First-principles data

Task: estimate the PET-OMat-S (machine-learned potential) result for the (110) surface of ScHfIrPd (F-43m) (6.9 Å film).
Answer: surface energy σ 1.3 J/m2

Q: What does r2SCAN+rVV10 give for the (0 1 0) surface of monoclinic Sr2HfBiO6 (P21/c, No. 14) (d_slab = 6.0 Å) (remark: doubtful: a missing or small moment may come from starting with too little spin, or none)?
A: The workfunction is 5.1 eV.

Task: estimate the HSEsol result for the (110) surface of Ba2MgBi2 (Cmc21) (19.2 Å film).
Answer: electron affinity 2.1 eV

Task: estimate the r2SCAN+rVV10 result for orthorhombic dicalcium manganate (Pbam, No. 55).
Answer: harmonic mean of the directional hole effective masses 2.207 mₑ and maximum local spin moment 2.689 Bohr magnetons
When Ca2MnO4 (K2NiF4 type) is measured, the ordered moment is 2 μB (for Mn, neutron diffraction).

Task: estimate the HISS result for the (100) surface of MgCdS2 (P-4m2) (10.2 Å film).
Answer: calculated bandgap energy 3.6 eV

Q: What does r2SCAN+D3(BJ) give for a neutral vacancy on the germanium sublattice (V_Ge) in cubic SnGe2N4 (Fd-3m, No. 227) (periodic cell with 28 atoms)?
A: The net spin magnetization integrated over the cell is 4 Bohr magnetons and the maximum local spin moment is 0.611 Bohr magnetons.

Task: estimate the HSE06 result for a neutral vacancy on the scandium sublattice (V_Sc) (16-fold site) in monoclinic Sc3Cu2Al7 (C2/m, No. 12) (periodic cell with 36 atoms).
Answer: average DOS within approximately ±0.4 eV of the Fermi level 0.326 states/eV per atom

Task: estimate the LC-ωPBE result for Na substituting for Sr in CsSrCO3F (Amm2) (1 in 4).
Answer: calculated widest DOS gap near the Fermi level EF 7.118 eV, calculated electronic gap between occupied and empty levels 3.196 eV, net spin magnetization integrated over the cell 1 Bohr magnetons and maximum local spin moment 0.200 Bohr magnetons